Computed values

Formula & Functional & Remark & Result \\
\hline
amorphous gallium germanium silicon oxide (Ga₀.₅₂Ge₀.₂₈Si₀.₂O₁.₇₄) & r2SCAN+rVV10 & a learned potential made the glass & harmonic heat capacity at 500 K 0.646 kJ/(kg K); harmonic heat capacity at 600 K 0.675 kJ/(kg K) \\
Co-Si-Ta metallic glass (18 at.% Si and 10 at.% Ta, balance Co) & r2SCAN meta-GGA & a learned potential made the glass & harmonic heat capacity at 100 K 0.196 kJ/(kg K); harmonic heat capacity at 150 K 0.269 kJ/(kg K); harmonic heat capacity at 200 K 0.308 kJ/(kg K); harmonic heat capacity at 250 K 0.331 kJ/(kg K); harmonic heat capacity at 300 K 0.344 kJ/(kg K); harmonic heat capacity at 400 K 0.359 kJ/(kg K) \\
a-ITO (In:Sn = 80:20) & r2SCAN+rVV10 & a learned potential made the glass & harmonic heat capacity at 100 K 0.164 kJ/(kg K); harmonic heat capacity at 150 K 0.237 kJ/(kg K); harmonic heat capacity at 200 K 0.292 kJ/(kg K); harmonic heat capacity at 250 K 0.333 kJ/(kg K); harmonic heat capacity at 300 K 0.362 kJ/(kg K); harmonic heat capacity at 400 K 0.398 kJ/(kg K) \\
amorphous silicon boron aluminum oxide (Si₀.₆₁B₀.₂₈Al₀.₁₁O₁.₈₀₅) & r2SCAN+rVV10 & a learned potential made the glass; the cells have voids & harmonic heat capacity at 500 K 1.03 kJ/(kg K); harmonic heat capacity at 600 K 1.10 kJ/(kg K) \\
amorphous Fe89Ta11 & r2SCAN meta-GGA & a learned potential made the glass; some cells are partly ordered & harmonic heat capacity at 100 K 0.199 kJ/(kg K); harmonic heat capacity at 150 K 0.266 kJ/(kg K); harmonic heat capacity at 200 K 0.299 kJ/(kg K); harmonic heat capacity at 250 K 0.317 kJ/(kg K); harmonic heat capacity at 300 K 0.328 kJ/(kg K); harmonic heat capacity at 400 K 0.339 kJ/(kg K) \\
a-Te-Se-Sb (32 at.% Se and 30 at.% Sb, balance Te) & r2SCAN+rVV10 & a learned potential made the glass & harmonic heat capacity at 100 K 0.184 kJ/(kg K); harmonic heat capacity at 150 K 0.204 kJ/(kg K); harmonic heat capacity at 200 K 0.213 kJ/(kg K); harmonic heat capacity at 250 K 0.218 kJ/(kg K); harmonic heat capacity at 300 K 0.220 kJ/(kg K); harmonic heat capacity at 400 K 0.223 kJ/(kg K) \\
amorphous Ti90Si10 oxide & r2SCAN+rVV10 & a learned potential made the glass & harmonic heat capacity at 500 K 0.833 kJ/(kg K); harmonic heat capacity at 600 K 0.867 kJ/(kg K) \\
amorphous silicon aluminum boron calcium oxide (Si₀.₄₉Al₀.₁₇B₀.₁₇Ca₀.₁₇O₁.₆₆) & r2SCAN+rVV10 & a learned potential made the glass & harmonic heat capacity at 500 K 0.983 kJ/(kg K); harmonic heat capacity at 600 K 1.04 kJ/(kg K) \\
amorphous bismuth lead oxide (Bi₀.₅₈Pb₀.₄₂O₁.₂₉) & r2SCAN+rVV10 & a learned potential made the glass & harmonic heat capacity at 100 K 0.129 kJ/(kg K); harmonic heat capacity at 150 K 0.164 kJ/(kg K); harmonic heat capacity at 200 K 0.188 kJ/(kg K); harmonic heat capacity at 250 K 0.204 kJ/(kg K); harmonic heat capacity at 300 K 0.215 kJ/(kg K); harmonic heat capacity at 400 K 0.228 kJ/(kg K) \\
a-Te-Se-As (45 at.% Se and 5 at.% As, balance Te) & r2SCAN+rVV10 & a learned potential made the glass & harmonic heat capacity at 500 K 0.239 kJ/(kg K); harmonic heat capacity at 600 K 0.240 kJ/(kg K) \\
a-Se-Sb (41 at.% Sb, balance Se) & r2SCAN+rVV10 & a learned potential made the glass & harmonic heat capacity at 100 K 0.200 kJ/(kg K); harmonic heat capacity at 150 K 0.228 kJ/(kg K); harmonic heat capacity at 200 K 0.240 kJ/(kg K); harmonic heat capacity at 250 K 0.246 kJ/(kg K); harmonic heat capacity at 300 K 0.250 kJ/(kg K); harmonic heat capacity at 400 K 0.254 kJ/(kg K) \\
a-S-Se-Sb (37 at.% Se and 26 at.% Sb, balance S) & r2SCAN+rVV10 & a learned potential made the glass & harmonic heat capacity at 500 K 0.334 kJ/(kg K); harmonic heat capacity at 600 K 0.337 kJ/(kg K) \\